Calculated properties

When the point defect Vac(N)× (next to 3 Si) in tetragonal HfSi₅N₈ [#82] (28-atom cell) is calculated with LDA (remark: doubtful: the moment doesn't fit the electron count, so bands are partly filled on this k-mesh), the net spin moment of the cell is 0.537 μB and the largest spin moment on one atom is 0.092 μB. We ran PBEsol on a neutral Mg-on-Mn antisite in Mg3MnO4 [C2/m] (32-atom cell) and found that its net spin moment of the cell is 5 μB and its largest spin moment on one atom is 4.029 μB. We ran PBE on the point defect Vac(Ge)× in tetragonal GeSi₃ [#115] (64-atom cell) (remark: doubtful) and found that its net spin moment of the cell is 0.228 μB and its largest spin moment on one atom is 0.012 μB. When the point defect Cuᵢ× in hexagonal MgCsCl₃ (30-atom cell) is calculated with PBEsol+D3 (remark: doubtful: the moment doesn't fit the electron count, so bands are partly filled on this k-mesh), the net spin moment of the cell is 0.750 μB and the largest spin moment on one atom is 0.343 μB. We ran PBE on N substituting for O (next to 1 Cd and 3 Zn) in CdZnO2 [P3m1] (5.56% N) (remark: doubtful) and found that its net spin moment of the cell is 1.007 μB and its largest spin moment on one atom is 0.408 μB. When the point defect S(N) (site 3 of 4) in monoclinic Mg₂GeSiN₄ [#7] (1 in 16) is calculated with PW91, the net spin moment of the cell is 1 μB and the largest spin moment on one atom is 0.315 μB. When Ag substituting for Cd (site 2 of 6) in Cd2SSe [P3m1] (5.56% Ag) is calculated with r2SCAN (remark: doubtful: the moment doesn't fit the electron count, so bands are partly filled on this k-mesh), the net spin moment of the cell is 0.555 μB and the largest spin moment on one atom is 0.090 μB. We ran r2SCAN on the point defect Sn(P) in tetragonal MoPO₅ [#85] (1 in 4) and found that its net spin moment of the cell is 3 μB and its largest spin moment on one atom is 0.646 μB. We ran PBE on the point defect O(P) in trigonal GaP [#156] (1 in 18) (remark: doubtful) and found that its net spin moment of the cell is 0.230 μB and its largest spin moment on one atom is 0.014 μB. When the point defect Nᵢ× in monoclinic GaIn₂Sc₂N₅ [#8] (30-atom cell) is calculated with PBE, the net spin moment of the cell is 1 μB and the largest spin moment on one atom is 0.247 μB. When a neutral Re vacancy in ReNCl4 [I4] (24-atom cell) is calculated with PBE, the net spin moment of the cell is 1 μB and the largest spin moment on one atom is 0.427 μB. When a neutral As vacancy (site 1 of 4) in Ga5PAs4 [Cm] (30-atom cell) is calculated with MS2 (remark: doubtful), the net spin moment of the cell is 0.332 μB and the largest spin moment on one atom is 0.032 μB. We ran PBEsol on the point defect Br(Te) (3-fold site) in a sheet of Bi₂Te₃ (8.33% Br) (remark: doubtful: the moment doesn't fit the electron count, so bands are partly filled on this k-mesh) and found that its net spin moment of the cell is 0.540 μB and its largest spin moment on one atom is 0.028 μB. We ran PBEsol on Ag substituting for Cd in CdZnS2 [P3m1] (1 in 9) (remark: doubtful) and found that its net spin moment of the cell is 0.499 μB and its largest spin moment on one atom is 0.086 μB. We ran r2SCAN on the point defect Sn(Al) in chalcopyrite AlAgTe₂ (10% Sn) and found that its net spin moment of the cell is 1 μB and its largest spin moment on one atom is 0.123 μB. We ran PBE on Ga substituting for Au in MnAu2 [I4/mmm] (1 in 18) (remark: doubtful) and found that its net spin moment of the cell is 37.06 μB.